Simulation summary

We ran ωB97X-D3(BJ) on the gas-phase ligand exchange HfCl4 + GeH4 → HfHCl3 + GeH3Cl and found that its ΔS‡ (298 K, 1 bar, singlet path, vs. separated reactants) is -138.6 J/(mol K) and its ZPE contribution to ΔH‡ relative to the separated reactants on the singlet surface is 6.2 kJ/mol.